- MnTi4Te8 in R-3m: r2SCAN+rVV10 states at Fermi level with spin-orbit coupling 0.56 per eV per atom
- SnSbAs₂ in Cm: r2SCAN+rVV10 states at Fermi level with spin-orbit coupling 0.39 per eV per atom